DFT results

formula  symmetry  system  theory  remark  impurity–vacancy binding energy (positive if attractive) [eV]
AlOs  Pm-3m  rhodium diffusing by the vacancy mechanism, substitutional on the Os site, paired with V_Os  PBEsol on r²SCAN geometries  not checked against measurements  0.12
AlV2C  P63/mmc  palladium diffusing by the vacancy mechanism, substitutional on the Al site, paired with V_Al  PBEsol on r²SCAN geometries  not checked against measurements  -0.10
ZrC  Fm-3m  rhodium diffusing by the vacancy mechanism, substitutional on the Zr site, paired with V_Zr  RPBE on r²SCAN geometries  not checked against measurements  2.26
NbSi2  P6222  hafnium diffusing by the vacancy mechanism, substitutional on the Nb site, paired with V_Nb  PBEsol on r²SCAN geometries  not checked against measurements  0.12
RuSi  Pm-3m  Sb migration by the vacancy mechanism, starting from Sb on Ru's site and a vacancy of Ru, whose lowest pair has Sb moved to Si's site  PBEsol on r²SCAN geometries  not checked against measurements; may not be converged with the cell's size; the host rearranges differently round the pair and the lone vacancy  0.63
TiSi2  Cmcm  K migration by the vacancy mechanism, on Si's site, paired with a vacancy of Si, axes a < c < b  RPBE on r²SCAN geometries  not checked against measurements  1.57